Calculated properties

Within r2SCAN+rVV10, Hf3O3N2 (space group #63) is found to have an E_form of -3.00 eV/atom. Within r2SCAN, CoCuAl3 (space group #156) is found to have an E_form of -0.38 eV/atom. Ti2HgN (space group #194) was studied in r2SCAN, where its E_form equals -1.15 eV/atom. SrBi2 (space group C2/m) was studied in r2SCAN+rVV10, where its E_form equals -0.61 eV/atom. Within r2SCAN, Ba3SrNb2O9 (space group #164) is found to have an E_form of -3.19 eV/atom. Within HSE06, Sr4Zr3TiO12 (space group #2) is found to have an E_form of -3.37 eV/atom. Within r2SCAN, LaRu2Si2 (space group #139) is found to have an E_form of -0.94 eV/atom. Mo4Ru (space group R-3m) was studied in r2SCAN, where its E_form equals 0.12 eV/atom. BZT (Ba3ZnTa2O9) was studied in HSE06, where its E_form equals -2.92 eV/atom. V5ZnGa4 (space group P4/mmm) was studied in r2SCAN, where its E_form equals -0.28 eV/atom. Dy2O2(SO4) (space group #15) was studied in r2SCAN+rVV10, where its E_form equals -3.04 eV/atom. Within r2SCAN, NdZrH4 (space group #141) is found to have an E_form of -0.64 eV/atom. Within r2SCAN+rVV10, Rb2Te2 (space group #189) is found to have an E_form of -1.00 eV/atom. CuNbO3 (space group C2/m) was studied in r2SCAN+U+rVV10, where its E_form equals -2.21 eV/atom. Ti2NbPd (space group #225) was studied in r2SCAN, where its E_form equals -0.25 eV/atom. Within r2SCAN, ErNi2P2 (space group #139) is found to have an E_form of -1.08 eV/atom. Mg2NbN3 (space group #12) was studied in HSE06, where its E_form equals -1.09 eV/atom. Within r2SCAN, PaVO5 (space group #57) is found to have an E_form of -3.19 eV/atom. Within r2SCAN+rVV10, BiCuP2Se6 (space group #163) is found to have an E_form of -0.21 eV/atom. Within r2SCAN, Li11TiP5 (space group #8) is found to have an E_form of -0.83 eV/atom. perovskite YTiO3 (space group Pnma) was studied in r2SCAN, where its E_form equals -3.53 eV/atom. Within r2SCAN, CsNdCdTe3 (space group Cmcm) is found to have an E_form of -1.33 eV/atom. TaRhGa (space group #194) was studied in r2SCAN+rVV10, where its E_form equals -0.57 eV/atom. Y5N4 (space group #164) was studied in LDA, where its E_form equals -1.82 eV/atom. NdGeH (space group #63) was studied in r2SCAN, where its E_form equals -0.85 eV/atom. Within r2SCAN+rVV10, CuGaSnS4 (space group #74) is found to have an E_form of -0.59 eV/atom. Within r2SCAN, PbPd2O4 (space group #88) is found to have an E_form of -0.80 eV/atom. Within r2SCANh, Y6IrO12 (space group #148) is found to have an E_form of -3.27 eV/atom. Within r2SCAN, Cu8Be (space group #139) is found to have an E_form of -0.02 eV/atom. Within r2SCAN, ZrNi2Si2 (space group #139) is found to have an E_form of -0.84 eV/atom. Within PBEsol, LiTi4N5 (space group #87) is found to have an E_form of -1.73 eV/atom. CeHf3O8 (space group #2) was studied in r2SCAN+rVV10, where its E_form equals -3.78 eV/atom.